Calculated properties

| Compound | Space group | System | Theory | Volume per atom [Å^3/atom] |
|---|---|---|---|---|
| Nb₆WAl | Cmmm | - | HSE06 | 17.2 |
| KZnSO₄F | C2/c | - | r2SCAN+D3(BJ)-ATM | 12.9 |
| Al₄NAs₃ | Amm2 | +1.5% biaxial strain parallel to (001) | SevenNet-l3i5 (machine-learned potential) | 19.7 |
| TlSe-type In₀.₅Ga₀.₅Se | - | - | LDA | 23.8 |
| FeCo2AlC | P4/mmm | -2% biaxial strain in the (100) plane | MACE-MPA-0 (machine-learned potential) | 10.1 |
| Y3ScGe4 | Cm | - | SevenNet-0 (machine-learned potential) | 22.2 |
| HfTaV | Imma | - | PBEsol | 17.5 |
| ordered AgTlS₁.₅Se₀.₅ | C2 | - | PBEsol | 25.7 |
| Rh2Cu3 | C2/m | - | r2SCAN | 12.6 |
| MgRh2Zn | Fm-3m | - | rMS-RPBEl | 14.1 |
| ordered SnS₁.₅Te₀.₂₅Se₀.₂₅ | Pm | - | rVV10 | 25.6 |
| InAl₅As₆ | R3 | - | r2SCAN | 23.7 |